First-principles data

| Compound | Space group | Case | Method | Remark | Result |
|---|---|---|---|---|---|
| bare Co(0001) | - | N atom (bonded to 2 N, and to Co of the surface) of intact adsorbed benzotriazole, coverage 1.19 per nm² | PBEsol ΔSCF on r2SCAN+rVV10 geometries | not checked against measurements | core-level N 1s binding-energy shift (relative to N bonded to 2 N in gaseous benzotriazole, after adding the adsorbate-free surface's work function) -1.49 eV |
| a single Zr adatom at a B step (with a triangular microfacet) of Al(111) | - | - | transition-state theory on PBEsol with r2SCAN+rVV10's prefactor | the same calculation in r2SCAN+rVV10 missed its lab check on barriers; the search for paths was incomplete; a lower site may have been missed; the adatom is metastable, as it's lower once it enters or rearranges the surface; a saddle lies slightly off the traced path; the prefactor is assumed, and may be tenfold off; only a scale, as the barrier is under 3 kT | rate per path of descending the step by exchange (25 °C) 1.9e+12 s⁻¹; rate per path of descending the step by exchange (100 °C) 1.9e+12 s⁻¹; rate per path of descending the step by exchange (250 °C) 1.9e+12 s⁻¹; rate per path of descending the step by exchange (400 °C) 1.9e+12 s⁻¹ |
| CH<sub>2</sub>CHNH<sub>2</sub>/Ni<sub>2</sub>Al<sub>3</sub>(10-11) (Al-terminated) | - | - | detailed balance with unit sticking on optB88-vdW//rev-vdW-DF2 | the same calculation in rev-vdW-DF2 missed its lab check on binding energies | log10 of the desorption rate constant in s⁻¹ (200 °C) -6.0; log10 of the desorption rate constant in s⁻¹ (300 °C) -1.7; log10 of the desorption rate constant in s⁻¹ (400 °C) 1.2 |
| the gas-phase ligand exchange Ru(acac)2(CO)2 + BH3 → RuH(acac)(CO)2 + BH2OC(CH3)(CHC(CH3)(O)) | - | acac: acetylacetonate | ωB97M-V//ωB97X-D3(BJ) (ωB97X-V for some structures) | - | Eckart tunneling factor at the highest transition state (100 °C) 1; Eckart tunneling factor at the highest transition state (200 °C) 1; Eckart tunneling factor at the highest transition state (300 °C) 1; Eckart tunneling factor at the highest transition state (400 °C) 1 |
| α-cristobalite SiO<sub>2</sub>(101) surface with 4.9 single silanol groups per nm² | - | O atom (in C4H10AlO3; bonded to H and O; donating an H bond to O) of the adsorbed product of the step O-AlEt2* + O3 → O-AlEt(CH2CH2-OOOH)* (earlier: AlEt3 monomer binds at O-H and loses Et as C2H6), coverage 0.61 per nm² | r2SCAN ΔSCF on r2SCAN+rVV10 geometries | its lab check passed, but had no case like this; the product may have lower forms; less sure, as electrons probably drifted into a level that the hole pulls down | core-level O 1s binding energy (from the vacuum level of the adsorbate-free surface, calibrated to one measured line) 538.94 eV; core-level O 1s binding-energy shift (relative to the substrate's own line) 0.97 eV; final-state (screening) part of the O 1s shift (relative to the substrate's own line) -0.28 eV |
| Cu substituting for Al at the Σ5 (310)[001] symmetric tilt grain boundary in θ-CuAl2 | - | 2.2 solute atoms per nm² | PBEsol + Landauer transport | the same calculation in r2SCAN missed its lab check on pure metals' clean boundaries; may include another fault beside the boundary; may not be converged | specific resistance added to the clean boundary's 0.065 fΩ m²; specific resistance 0.512 fΩ m²; mean electron reflection probability 32.8 %; Landauer conductance per area 0.6415 ×10¹⁵ S/m² |
| clean p(2×2)-reconstructed Si<sub>0.5</sub>Ge<sub>0.5</sub>(100) surface with asymmetric dimers | - | Ru atom (in O3Ru; bonded to 3 O, and to Si and 2 Ge of the surface) of reacted RuO4 (split into ORu (on Ge and Si), 2 × O (on Ge and Si) and O (on Si)), coverage 0.82 per nm² | r2SCAN ΔSCF on r2SCAN+rVV10 geometries | not checked against measurements; one random arrangement of the alloy; other products may be lower; less sure for a transition metal in a compound | core-level Ru 3d5/2 binding-energy shift (relative to Ru bonded to 4 O in gaseous RuO4) -11.04 eV; initial-state part of the Ru 3d5/2 shift (relative to Ru bonded to 4 O in gaseous RuO4) -7.36 eV; final-state (screening) part of the Ru 3d5/2 shift (relative to Ru bonded to 4 O in gaseous RuO4) -3.68 eV |
| reaction dmap* → CH3N(CH3)CH2C(CH3)O* + H* on Ni-terminated δ-Ni2Si(100) (axes b < a < c) precovered with 15.3 Si per nm² | - | 1.05 nm² cell, dmap: 1-dimethylamino-2-propoxide | r2SCAN+rVV10//rev-vdW-DF2 | the same calculation in rev-vdW-DF2 missed its lab check on clean surfaces' barriers; the surface itself rearranges; a structure isn't fully relaxed | reverse activation barrier from the separately adsorbed products 1.64 eV |
| ZnO in the flat-layer P6_3/mmc-type hexagonal structure (planarity imposed), 25% of cation sites occupied by Be | - | clamped to the wurtzite phase's (0001) plane at +2% biaxial strain, one quasi-random Zn36Be12O48 cell | LDA | not checked against measurements | energy relative to the wurtzite film 198.0 meV per formula unit |
| Si vacancy near the interface of HfO<sub>2</sub>/SiO<sub>2</sub> on Si (110) | - | 0.8 Å into the Si from interface 1, the upper (110) face of Si against SiO2, at a site bonded to 1 O + 3 Si | HSE06 | one site in one model; one charge is only metastable; includes a wider rearrangement of the stack; this method missed its lab check; includes rebonding | mass-weighted displacement ΔQ between the charge states (+2/0) 24.6 amu^½ Å |
| unpassivated In<sub>0.5</sub>Ga<sub>0.5</sub>As(110) surface | - | etch step (*AsH)(*Br)2GaBr → the surface without it + GaBr3(g) (GaBr3 leaving; once the site has reacted with 3 HBr), 1.46 nm² cell | r2SCAN+rVV10 | not checked against measurements; no saddle was found; the alloy is an ordered stand-in | activation barrier 1.71 eV |
| ferroelectric t-KNbO<sub>3</sub>(001) (P4mm) between (001)-oriented gold plates with no voltage across them | - | 16 cation planes thick, ending in NbO2 below and KO above, fcc Au strained to fit the film, abrupt single-domain model, polarized toward the top interface | RPBE on r2SCAN+rVV10 geometries | the same calculation in HSE06 missed its lab check; sensitive to the k-mesh; a band edge is near the Fermi level in r2SCAN+rVV10, so carriers may spill into the film | electron barrier (interface that the polarization points away from) 0.04 eV; electron barrier (interface that the polarization points toward) 1.13 eV; hole barrier (interface that the polarization points away from) 1.61 eV; hole barrier (interface that the polarization points toward) 0.52 eV |
| MgO | Fm-3m | Sc on Mg's site next to Sc on Mg's site, charge 0, spin 1, about D2h symmetry, nucleus: O with 6 Mg at 2.06 to 2.11 Å, 4.77 Å from the atom with the most spin, mean of 4 alike | HSE06 | - | isotropic ¹⁷O hyperfine coupling a -0.39 MHz; axial ¹⁷O hyperfine coupling b (A∥ = a + 2b) -0.07 MHz; quadrupole coupling eQVzz/h of ¹⁷O 0.15 MHz; field-gradient asymmetry η 0.16; net spin on the atom (in its Voronoi cell) 0.000 electrons |
| hydrogen interstitial defect in a-In-Ta-O, In/Ta = 5/1 | - | - | DD-PBE0 | a learned potential made the glass; not checked against measurements; single trapped electrons weren't searched, and may be lower in hybrids; some of its traps are shallow in r2SCAN, and may ionise in a larger cell | standard deviation over sites of the transition level (+1/-1) 0.25 eV; standard deviation over sites of the transition level (+1/-1, after any downhill hop at each charge) 0.24 eV |
| reaction Zr(MeCp)2* → Zr(cyclo[C(CH3)CHCCHCH])(MeCp)* + H* on Al-terminated D023-ZrAl3(110) | - | - | harmonic transition-state theory on RPBE//rev-vdW-DF2 | the barrier may be too low, as DFT didn't follow the whole path | log10 of the forward rate constant in s⁻¹ (200 °C) 5.8; log10 of the forward rate constant in s⁻¹ (300 °C) 7.1; log10 of the forward rate constant in s⁻¹ (400 °C) 8.1 |
| Si | Fd-3m | Mo substituting for Si at an undissociated 60° dislocation, Burgers vector 1/2⟨110⟩, line along ⟨110⟩, glide plane (111), core structure: glide set, with a 5/7 ring and its core atoms paired along the line, one defect per 15.4 Å of line | r²SCAN | this method missed its lab check; the clean dislocation would itself be charged | binding energy to the dislocation (positive if they attract, charge 0) 0.98 eV |
| CHCHCCHCCH* + O* → CHCHCCHCC* + OH* on Ir(100) | - | - | r2SCAN+rVV10//rev-vdW-DF2 | not checked against measurements | reaction energy (each species adsorbed separately) 0.05 eV |
| TaB<sub>2</sub> | P6/mmm | Ti<sub>i</sub> center | optB86b-vdW on r2SCAN geometries | not checked against measurements; it pushes an atom of B off its site | solution energy (against bulk Ti) 8.92 eV |
| hydroxyl-covered (0001) face of alpha-Al<sub>2</sub>O<sub>3</sub> with 15.3 bridged OH groups/nm² | - | band of the O-H stretch of weakly hydrogen-bonded OH bonded to two Al (the lower in wavenumber of 2 such; one mode per cell) at the reacting site before the step O-SiMe3* + AlMe3 → O-AlMe2* + SiMe4 (earlier: SiMe3(NMe2) binds at O-H and loses NMe2 as HNMe2), 1.4 nm² cell | PBEsol | such values missed their lab check in r2SCAN+rVV10 | harmonic wavenumber 3716 cm-1 |
| amorphous In-Ga-Zn oxide (In:Ga:Zn = 10:1:1) | - | O atom (neighbours In at 2.16 Å (which has 6 O), In at 2.16 Å (6 O), In at 2.18 Å (6 O), In at 2.19 Å (5 O); 3.65 Å from the defect) at an O vacancy (charge +2; the missing O was bonded to 2 In and 1 Ga; nearest metals Ga at 2.1 Å, In at 2.4 Å, In at 2.4 Å, Zn at 2.9 Å and In at 3.5 Å) | r2SCAN with half a core hole | such values missed their lab check; a learned potential made the glass | shift of the onset of the O K-edge absorption (relative to the same atom without the defect) -0.25 eV; shift of the centroid of the O K-edge absorption (relative to the same atom without the defect) -0.03 eV |
| reaction of neutral HF with SiF<sub>3</sub>-CH<sub>2</sub>NH<sub>2</sub> in water that breaks the Si-C bond (cluster model of an as-made or post-plasma low-k film) | - | 3 further explicit waters, etchant at 1 mol/L, associative path | ωB97M-V/SMD//B3LYP-D4 | this method missed its lab check | electronic energy of the reactant complex relative to the separated reactants -56.9 kJ/mol; electronic energy of the first transition state relative to the separated reactants (Si-O forms and H transfer) -42.7 kJ/mol; electronic energy of the first intermediate relative to the separated reactants (adduct) -119.1 kJ/mol; electronic energy of the second transition state relative to the separated reactants (Si-F forms and 3 H transfers) -82.1 kJ/mol; electronic energy of the second intermediate relative to the separated reactants (adduct) -136.9 kJ/mol; electronic energy of the third transition state relative to the separated reactants (Si-C breaks and H transfer) -16.1 kJ/mol |
| F<sub>2</sub> on the aminated (001) surface of monoclinic HfO<sub>2</sub>, carrying 3.8 bridging NH<sub>2</sub> and 3.8 bridging OH groups per nm² | - | coverage 0.95 per nm², intact | HSE06-D3//r2SCAN+rVV10 | not checked against measurements; the surface is metastable, as it has a lower form; at best metastable, as a reacted form is lower in r2SCAN+rVV10 | adsorption energy (negative if bound) -0.01 eV |
| monoclinic ZrO2 | P21/c | Pt on Zr's site, charge +2, spin 1, about C1 symmetry, nucleus: Pt with 6 O at 1.93 to 1.98 Å, part of the defect, 1.96 Å from the atom with the most spin | r2SCAN on HSE06 geometries | a lower, rearranged state exists | net spin on the atom (in its Voronoi cell) 0.579 electrons |
| a-Ga-Zn-O (cation ratio Ga:Zn = 1:2) | - | O atom (bonded to 4 Zn; 2.88 Å from the defect) at an O vacancy (charge 0; the missing O was bonded to 1 Ga and 3 Zn; nearest metals Zn at 1.4 Å, Zn at 1.8 Å, Zn at 1.8 Å, Ga at 3.2 Å and Zn at 3.2 Å) | LAK on r2SCAN geometries | such values missed their lab check; a learned potential made the glass; includes a lasting rearrangement of the glass | quadrupole coupling C_Q of ¹⁷O -2.56 MHz |
| reaction of the HF<sub>2</sub>⁻ anion with Ti(OH)<sub>3</sub>–OTi(OH)<sub>3</sub> (model compound for TiO<sub>2</sub>) that cleaves the Ti–O linkage in water | - | 6 further explicit waters, etchant at 1 mol/L, a path on which the metal first binds the new group | ωB97M-V/SMD//B3LYP-D4 | this method missed its lab check; a lower path may exist; the metal has fewer neighbors than in many solids, so may react far more easily than its film; the metal may hold too few waters; ωB97M-V's barriers on metals are below measured ones; forms with a further bridge, which can be much lower, were left out | gas-phase electronic part of the Gibbs energy barrier at 25 °C 129.4 kJ/mol; continuum solvation part of the Gibbs energy barrier at 25 °C -99.1 kJ/mol; zero-point part of the Gibbs energy barrier at 25 °C -0.1 kJ/mol; thermal enthalpy part of the Gibbs energy barrier at 25 °C -2.9 kJ/mol; entropic (-TΔS) part of the Gibbs energy barrier at 25 °C 5.9 kJ/mol |
| bare, unpassivated (110) GaAs | - | C atom (bonded to H, 2 C and Co; one of 5 alike) of intact adsorbed CoCp(CO)2, coverage 0.74 per nm² | HSE06 ΔSCF on r2SCAN+rVV10 geometries | its lab check passed, but had no case like this; less sure, as electrons probably drifted into a level that the hole pulls down | core-level C 1s binding energy (from the vacuum level of the adsorbate-free surface, calibrated to one measured line) 290.57 eV |
| TaN | P-62m | vacancy-assisted calcium migration, on Ta's site, paired with a vacancy of Ta | r²SCAN | - | Bader charge of Ca (in the lowest state) 1.29 e; magnetic moment of Ca (in the lowest state) 0 μB; relaxation volume (in the lowest state) 1.6 Å³; shortest Ca-N distance (in the lowest state) 2.27 Å; shortest Ca-Ta distance (in the lowest state) 2.90 Å |
| AlSc | Pm-3m | In<sub>Sc</sub> center, rich limits set by the pure elements or spontaneous vacancies, ignoring other compounds | optB86b-vdW on r2SCAN geometries | not checked against measurements | solution energy (Sc-rich, In from bulk In) 1.33 eV; solution energy (Al-rich, In from bulk In) 0.37 eV |
| a-In-Ga-O (cation ratio In:Ga = 2:1) | - | In atom (bonded to 5 O; 3.79 Å from the defect) at interstitial H (charge -1; as H on metal; nearest metals Ga at 1.6 Å, In at 2.1 Å, Ga at 3.0 Å, Ga at 3.1 Å and Ga at 3.4 Å) | LAK on r2SCAN geometries | such values missed their lab check, which had only other elements; a learned potential made the glass; usually not the lowest form at this charge; the sign means little, as η is near 1 | quadrupole coupling C_Q of ¹¹⁵In -323 MHz |
| Ru | Fm-3m | in compression along [111], other stresses relaxed | RPBE | past the first instability in r2SCAN | true compressive stress (at 6% compressive strain) 39.3 GPa; true compressive stress (at 8% compressive strain) 53.8 GPa; true compressive stress (at 10% compressive strain) 68.0 GPa; true compressive stress (at 12% compressive strain) 80.5 GPa; true compressive stress (at 14% compressive strain) 88.1 GPa; true compressive stress (at 16% compressive strain) 85.8 GPa |
| W | Im-3m | ruthenium impurity atom on the (110) facet, unreconstructed, with the step along [1-11], on the vicinal (5 4 -1) surface with terraces 11.6 Å wide, one Ru per 8.2 Å of step, with Ru as an adatom on the terrace | r2SCAN+rVV10 on rescaled PBEsol geometries | - | magnetic moment of Ru 0.0 μB |
| AlN | - | (Zr<sub>Al</sub> + Y<sub>Al</sub>) complex, charge -1, spin 1, about Cs symmetry, nucleus: N with 2 Al at 1.80 Å, 1 Zr at 2.10 Å and 1 Y at 2.25 Å, 2.1 Å from the atom with the most spin | HSE06 | sensitive to the k-mesh | principal ¹⁴N hyperfine value (smallest in size) -0.84 MHz; principal ¹⁴N hyperfine value (middle in size) -1.67 MHz; principal ¹⁴N hyperfine value (largest in size) -3.43 MHz; core-polarization part of the isotropic ¹⁴N hyperfine coupling -0.33 MHz |